Simulation summary

Crystal & System & Functional & Intrinsic atomic orbital charge on Sn [e] & Mean intrinsic atomic orbital charge per pyrazole ligand [e] & Mean intrinsic atomic orbital charge per water ligand [e] & Intrinsic atomic orbital charge on the most positive H [e] \\
\hline
[Sn(C3H4N2)2(H2O)3]²⁺(aq) & roughly square pyramidal, singlet, ligand bound by 2 ring N, protonated at ring N ×2; ligand, in any protonation state: pyrazole & ωB97M-V/SMD//B3LYP-D4 with no outer waters & 1.13 & 0.24 & 0.13 & 0.441 \\